| Crystal | Space group | Case | Theory | Remark | Result |
|---|---|---|---|---|---|
| BaCdOS | Cmcm | - | MACE-MPA-0 (machine-learned potential) | - | formation energy -1.62 eV per atom |
| L10 FePt | P4/mmm | biaxially strained by +1.6% in the (001) plane, cell otherwise fixed | SevenNet-0 (machine-learned potential) | - | lowest optical phonon frequency at Γ (imaginary shown as negative) 98.79 cm⁻¹ |
| TaRhIr<sub>2</sub> | P4/mmm | - | GGA-PBEsol | - | density 19.11 g cm⁻³; average distance from each atom to its closest neighbor 2.736 Å; cell length a 3.879 Å; c-axis length 3.860 Å; avg. NN distance at the Ir site (12 neighbors) 2.738 Å |
| Cs<sub>6</sub>CuZnCl<sub>10</sub> | I-42m | - | PET-OMat-S (machine-learned potential) | without LO-TO splitting | highest phonon wavenumber at q = 0 (without LO–TO splitting) 276 cm⁻¹ |
| ZnZrCSe | P3m1 | - | vdW-DF | - | calculated smallest direct gap 0.978 eV |
| WSSe | - | 2D sheet | GGA-PBE | doubtful | VBM depth below vacuum 5.77 eV |
| MoSe<sub>2</sub> | - | 2D sheet, both in-plane lattice constants changed by +1% | LAK | - | strain energy 2.703 meV per atom; mean normal membrane stress (tension positive) 1.313 N/m |
| Pt<sub>2</sub>AuSn | Fm-3m | - | GGA-PBE | - | calculated band gap 0.00 eV |